DFT results

* HfCo2B2 (I4/mmm): GAM formation energy from the elements -0.58 eV per atom
* Cu2GaFeTe4 (I-4): r²SCAN formation energy from the elements -0.20 eV per atom
* K2PbI4 (C2/m): MACE-MPA-0 (machine-learned potential) formation energy from the elements -1.26 eV per atom
* V2CSi (Pmn21): BLYP (remark: doubtful: it includes the strain energy of another functional's geometry) formation energy from the elements -0.25 eV per atom